formula  space group  case  method  remark  result
CSi₃  P6̄m2  +1.5% biaxial strain in the (0001) plane  MEAM (force field)  -  strain energy 8.851 meV per atom; average in-plane normal stress (+ tensile, − compressive) 6.110 GPa
RbBa2TaO5  Immm  -0.8% biaxial strain in the (010) plane  r²SCAN+D3(BJ)  -  strain energy 1.504 meV per atom; average in-plane normal stress (+ tensile, − compressive) -1.728 GPa
ZnS (zinc sulfide)  P3m1  -1.5% biaxial strain in the (10-10) plane  DFT (PBEsol)  -  strain energy 3.796 meV per atom; average in-plane normal stress (+ tensile, − compressive) -2.123 GPa
LiVTe2  P63/mmc  +2% biaxial strain in the (0001) plane  DFT-LDA  -  strain energy 6.107 meV per atom; average in-plane normal stress (+ tensile, − compressive) 2.374 GPa
In₄N₃As  P3m1  -1.2% uniaxial strain along [0001]  DFT (PBEsol)  -  strain energy 1.175 meV per atom; σ (uniaxial, tension positive) -1.713 GPa
MoSi2-type Au2Al  I4/mmm  +2% biaxial strain in the (110) plane  r2SCAN meta-GGA  doubtful  strain energy 6.681 meV per atom
ε-indium sulfide  -  +1.5% shear strain between [0001] and [1-100]  DFT-LDA  -  strain energy 0.309 meV per atom; shearing stress (τ) 0.312 GPa
ilmenite-type ZnGeO3  R-3  +2.4% biaxial strain in the (0001) plane, other dimensions held  PET-OMat-S (machine-learned potential)  -  strain energy 16.14 meV per atom; average in-plane normal stress (+ tensile, − compressive) 9.894 GPa